Q: What does RPBE//r²SCAN+rVV10 give for the reaction N(surface) + 3 HF(g) → 3 F(surface) + NH3(g) on β-Si3N4(0001) precovered with 6.0 F/nm² and 6.0 NH/nm², with 2.7 N/nm² each then replaced by 3 F (1.50 nm² slab cell) (remark: not checked against measurements; a rebuilt layer, which a real surface needn't reach; this coverage is unstable against its neighbours, or a lower structure was missed)?
A: The ΔE_r averaged over coverage from 0 to this value is -1.77 eV and the mean ΔE_rxn from 2.0 nm⁻² up to this coverage is -0.78 eV.

Task: estimate the rev-vdW-DF2//r²SCAN+rVV10 result for the reaction HF(g) → HF(surface, split or whole) on reconstructed fluorinated β-Ga2O3(010) with terminal and bridging F after adsorption of 0.7 HF/nm² (1.37 nm² slab cell) (remark: not checked against measurements; a rebuilt layer, which a real surface needn't reach).
Answer: ΔE_r averaged over coverage from 0 to this value -0.84 eV

Q: What does HSE06//r²SCAN+rVV10 give for the reaction O(surface) + 2 HBr(g) → 2 Br(surface) + H2O(g) on pristine monoclinic ZrO2(-111) slab after swapping 5.3 O atoms per nm² for 2 Br atoms each (1.33 nm² slab cell) (remark: not checked against measurements; a rebuilt layer, which a real surface needn't reach)?
A: The ΔE_r averaged over coverage from 0 to this value is -0.71 eV and the mean ΔE_rxn from 3.0 nm⁻² up to this coverage is 0.36 eV.

Task: estimate the RPBE//r²SCAN+rVV10 result for the reaction N(surface) + 3/2 F2(g) → 3 F(surface) + 1/2 N2(g) on initially bare AlN(10-10), after replacing 1.1 N per nm² by 3 F each (0.93 nm² cell) (remark: not checked against measurements).
Answer: ΔE_r averaged over coverage from 0 to this value -13.51 eV

Q: What does RPBE//r²SCAN+rVV10 give for the reaction OH(surface) + HCl(g) → Cl(surface) + H2O(g) on hydroxylated bixbyite Y2O3(111), with 3.1 bridging OH per nm², after replacing 0.5 OH per nm² by Cl (1.94 nm² cell) (remark: not checked against measurements)?
A: The ΔE_r averaged over coverage from 0 to this value is -0.92 eV.

Task: estimate the RPBE//r²SCAN+rVV10 result for the reaction 1/2 H2(g) → H(surface) on bare 2×1-reconstructed diamond(100), dimers symmetric, following hydrogen adsorption to 11.9 × 10¹⁴ cm⁻² (1.01 nm² slab cell) (remark: r2SCAN+rVV10 missed its lab check on metals; r2SCAN+rVV10's magnetism here may be an artefact).
Answer: ΔE_r averaged over coverage from 0 to this value -1.81 eV and mean ΔE_rxn from 7.9 nm⁻² up to this coverage -1.73 eV

Q: What does r²SCAN+rVV10 give for the reaction 1/2 Cl2(g) → Cl(surface) on Cl-adsorbed TiN(100) (θ = 8.4 Cl/nm², initially adsorbate-free surface) (0.71 nm² slab cell) (remark: not checked against measurements)?
A: The ΔE_r averaged over coverage from 0 to this value is -2.33 eV and the mean ΔE_rxn from 5.6 nm⁻² up to this coverage is -1.79 eV.

Task: estimate the rev-vdW-DF2//r²SCAN+rVV10 result for the reaction O(surface) + 2 HF(g) → 2 F(surface) + H2O(g) on initially bare a-Al2O3 after replacement of 7.2 O/nm² with F (2 F per O replaced) (1.11 nm² slab cell) (remark: not checked against measurements; a rebuilt layer, which a real surface needn't reach; one patch of a glass that a learned potential made; the slab may be too thin).
Answer: ΔE_r averaged over coverage from 0 to this value -1.80 eV and mean ΔE_rxn from 5.4 nm⁻² up to this coverage -1.37 eV

Q: What does r²SCAN+rVV10 give for the reaction 1/2 Cl2(g) → Cl(surface) on bare Ru(0001) following chlorine adsorption, 7.9 × 10¹⁴ cm⁻² Cl added (0.76 nm² slab cell) (remark: this method missed its lab check)?
A: The ΔE_r averaged over coverage from 0 to this value is -2.48 eV and the mean ΔE_rxn from 5.3 nm⁻² up to this coverage is -1.74 eV.

Q: What does rev-vdW-DF2//r²SCAN+rVV10 give for the reaction S(g) → S(surface) on bare Cu(111) following sulfur adsorption, 1.5 × 10¹⁴ cm⁻² S added (0.66 nm² slab cell) (remark: r2SCAN+rVV10 missed its lab check)?
A: The ΔE_r averaged over coverage from 0 to this value is -4.44 eV.

Task: estimate the HSE06//r²SCAN+rVV10 result for the reaction N(surface) + 3/2 Cl2(g) → 3 Cl(surface) + 1/2 N2(g) on initially bare (10-10) surface of GaN after replacing 2.0 N per nm² with 3 Cl each (0.99 nm² slab cell) (remark: not checked against measurements).
Answer: ΔE_r averaged over coverage from 0 to this value -5.71 eV

Q: What does r²SCAN+rVV10 give for the reaction O(surface) + 2 HF(g) → 2 F(surface) + H2O(g) on rearranged form of fluorinated monoclinic HfO2(-111), with F, after replacing 2.3 O per nm² by 2 F each (1.31 nm² cell) (remark: not checked against measurements; a rebuilt layer, which a real surface needn't reach)?
A: The ΔE_r averaged over coverage from 0 to this value is -1.43 eV and the mean ΔE_rxn from 1.5 nm⁻² up to this coverage is -1.65 eV.

Task: estimate the HSE06//r²SCAN+rVV10 result for the reaction O(surface) + 2 HCl(g) → 2 Cl(surface) + H2O(g) on SiO2(0001) (α-quartz, initially bare, Si-O-Si terminated) after O → 2 Cl substitution at 7.0 sites/nm² (1.44 nm² slab cell) (remark: not checked against measurements; a rebuilt layer, which a real surface needn't reach).
Answer: ΔE_r averaged over coverage from 0 to this value 0.29 eV and mean ΔE_rxn from 4.9 nm⁻² up to this coverage 0.50 eV

Task: estimate the rev-vdW-DF2//r²SCAN+rVV10 result for the reaction HCl(g) → Cl(surface) + 1/2 H2(g) on bare Ag(100) following chlorine adsorption, 12.0 × 10¹⁴ cm⁻² Cl added (1.33 nm² slab cell) (remark: r2SCAN+rVV10 missed its lab check; a rebuilt layer, which a real surface needn't reach).
Answer: ΔE_r averaged over coverage from 0 to this value -0.49 eV

Task: estimate the rev-vdW-DF2//r²SCAN+rVV10 result for the reaction 1/2 I2(g) → I(surface) on initially bare Ir(111), after adsorbing 5.2 I per nm² (0.76 nm² cell) (remark: r2SCAN+rVV10 missed its lab check).
Answer: ΔE_r averaged over coverage from 0 to this value -1.84 eV and mean ΔE_rxn from 3.9 nm⁻² up to this coverage -1.72 eV

Q: What does r²SCAN+rVV10 give for the reaction H(surface) + 1/2 Br2(g) → Br(surface) + 1/2 H2(g) on mixed H/Br-terminated Si(100)-(2×1), made from the one-H-per-dimer-atom surface by replacing 6.8 H per nm² with Br (1.18 nm² slab cell) (remark: this method missed its lab check on metals)?
A: The ΔE_r averaged over coverage from 0 to this value is -1.38 eV.

Task: estimate the RPBE//r²SCAN+rVV10 result for the reaction O(surface) + 2 HCl(g) → 2 Cl(surface) + H2O(g) on initially clean rutile SnO2(110) with 3.1 O atoms per nm² each replaced by 2 Cl atoms (1.29 nm² slab cell) (remark: not checked against measurements; sensitive to the slab's thickness).
Answer: ΔE_r averaged over coverage from 0 to this value -1.11 eV and mean ΔE_rxn from 2.3 nm⁻² up to this coverage -0.51 eV

Q: What does r²SCAN+rVV10 give for the reaction OH(surface) + HBr(g) → Br(surface) + H2O(g) on rearranged form of amorphous InGaZnO4 with OH, after replacing 6.9 OH per nm² by Br (1.16 nm² cell) (remark: not checked against measurements; a rebuilt layer, which a real surface needn't reach; one patch of a glass that a learned potential made)?
A: The ΔE_r averaged over coverage from 0 to this value is -0.55 eV and the mean ΔE_rxn from 5.2 nm⁻² up to this coverage is -0.22 eV.

Task: estimate the rev-vdW-DF2//r²SCAN+rVV10 result for the reaction HCl(g) → Cl(surface) + 1/2 H2(g) on Cl-adsorbed NiAl(110) (θ = 13.0 Cl/nm², initially adsorbate-free surface) (0.92 nm² slab cell) (remark: r2SCAN+rVV10 missed its lab check; a rebuilt layer, which a real surface needn't reach).
Answer: ΔE_r averaged over coverage from 0 to this value -1.02 eV

Task: estimate the RPBE//r²SCAN+rVV10 result for the reaction 1/2 I2(g) → I(surface) on I-adsorbed RuAl(110) (θ = 12.0 I/nm², initially adsorbate-free surface) (1.00 nm² slab cell) (remark: r2SCAN+rVV10 missed its lab check; a rebuilt layer, which a real surface needn't reach; r2SCAN+rVV10's magnetism here may be an artefact).
Answer: ΔE_r averaged over coverage from 0 to this value -0.66 eV and mean ΔE_rxn from 8.0 nm⁻² up to this coverage 0.02 eV

Task: estimate the rev-vdW-DF2//r²SCAN+rVV10 result for the reaction HF(g) → F(surface) + 1/2 H2(g) on bare Al(111) following fluorine adsorption, 10.9 × 10¹⁴ cm⁻² F added (0.83 nm² slab cell) (remark: r2SCAN+rVV10 missed its lab check; a rebuilt layer, which a real surface needn't reach).
Answer: ΔE_r averaged over coverage from 0 to this value -1.72 eV

Task: estimate the HSE06//r²SCAN+rVV10 result for the reaction O(surface) + F2(g) → 2 F(surface) + 1/2 O2(g) on initially clean rutile TiO2(110) with 3.5 O atoms per nm² each replaced by 2 F atoms (1.15 nm² slab cell) (remark: not checked against measurements; sensitive to the slab's thickness).
Answer: ΔE_r averaged over coverage from 0 to this value -4.68 eV

Q: What does RPBE//r²SCAN+rVV10 give for the reaction Br(g) → Br(surface) on bare Pt(111) following bromine adsorption, 15.0 × 10¹⁴ cm⁻² Br added (0.80 nm² slab cell) (remark: r2SCAN+rVV10 missed its lab check; a rebuilt layer, which a real surface needn't reach; r2SCAN+rVV10's magnetism here may be an artefact)?
A: The ΔE_r averaged over coverage from 0 to this value is -1.56 eV.

Task: estimate the rev-vdW-DF2//r²SCAN+rVV10 result for the reaction 1/2 Br2(g) → Br(surface) on initially bare Mo(110), after adsorbing 7.2 Br per nm² (0.84 nm² cell) (remark: r2SCAN+rVV10 missed its lab check).
Answer: ΔE_r averaged over coverage from 0 to this value -2.63 eV and mean ΔE_rxn from 4.8 nm⁻² up to this coverage -2.24 eV

Q: What does rev-vdW-DF2//r²SCAN+rVV10 give for the reaction 1/2 Cl2(g) → Cl(surface) on Cl/Ge(100), coverage 6.3 Cl nm⁻², adsorbed on the clean p(2×2) buckled-dimer reconstruction (1.28 nm² slab cell) (remark: r2SCAN+rVV10 missed its lab check on metals)?
A: The ΔE_r averaged over coverage from 0 to this value is -1.96 eV and the mean ΔE_rxn from 4.7 nm⁻² up to this coverage is -1.90 eV.

Q: What does r²SCAN+rVV10 give for the reaction HCl(g) → Cl(surface) + 1/2 H2(g) on bare Pd(110) following chlorine adsorption, 18.7 × 10¹⁴ cm⁻² Cl added (0.86 nm² slab cell) (remark: this method missed its lab check; a rebuilt layer, which a real surface needn't reach; its electronic state is in doubt; r2SCAN+rVV10's magnetism here may be an artefact)?
A: The ΔE_r averaged over coverage from 0 to this value is -0.39 eV.

Q: What does RPBE//r²SCAN+rVV10 give for the reaction HCl(g) → HCl(surface, split or whole) on w-ZnO(10-10) (wurtzite) following HCl adsorption on the clean surface to θ = 6.0 nm⁻² (1.34 nm² slab cell) (remark: not checked against measurements)?
A: The ΔE_r averaged over coverage from 0 to this value is -1.37 eV and the mean ΔE_rxn from 4.5 nm⁻² up to this coverage is -0.52 eV.

Q: What does r²SCAN+rVV10 give for the reaction 1/2 H2(g) → H(surface) on bare Ni(100) following hydrogen adsorption, 16.7 × 10¹⁴ cm⁻² H added (0.96 nm² slab cell) (remark: this method missed its lab check)?
A: The ΔE_r averaged over coverage from 0 to this value is -0.61 eV and the mean ΔE_rxn from 12.5 nm⁻² up to this coverage is -0.59 eV.

Q: What does r²SCAN+rVV10 give for the reaction HF(g) → HF(surface, split or whole) on initially clean α-MoO3(010) surface after adsorption of 5.4 HF molecules per nm² (1.29 nm² slab cell) (remark: not checked against measurements; a rebuilt layer, which a real surface needn't reach; the slab may be too thin)?
A: The ΔE_r averaged over coverage from 0 to this value is -0.54 eV and the mean ΔE_rxn from 3.1 nm⁻² up to this coverage is -0.67 eV.

Task: estimate the HSE06//r²SCAN+rVV10 result for the reaction H2O(g) → O(surface) + H2(g) on monolayer MoS2 with 5.7 O per nm² adsorbed (1.40 nm² slab cell) (remark: not checked against measurements; a rebuilt layer, which a real surface needn't reach).
Answer: ΔE_r averaged over coverage from 0 to this value 1.86 eV

Task: estimate the RPBE//r²SCAN+rVV10 result for the reaction OH(surface) + 1/2 F2(g) → F(surface) + 1/2 O2(g) + 1/2 H2(g) on reconstructed hydroxylated (0001) surface of hexagonal La2O3 with 5.0 of its OH groups per nm² replaced by fluorine (1.20 nm² slab cell) (remark: not checked against measurements).
Answer: ΔE_r averaged over coverage from 0 to this value -1.24 eV

Q: What does RPBE//r²SCAN+rVV10 give for the reaction HCl(g) → Cl(surface) + 1/2 H2(g) on bare W(110) following chlorine adsorption, 14.2 × 10¹⁴ cm⁻² Cl added (0.85 nm² slab cell) (remark: r2SCAN+rVV10 missed its lab check; a rebuilt layer, which a real surface needn't reach)?
A: The ΔE_r averaged over coverage from 0 to this value is -0.64 eV.